| compound | space group | system | theory | mean outward displacement of first-shell atoms from the defect site [Å] | maximum change in position of a host atom [Å] |
|---|---|---|---|---|---|
| Hf3InN4 | Pm-3m | neutral Hf vacancy, 32-atom cell | DFT-PBE | 0.096 | 0.176 |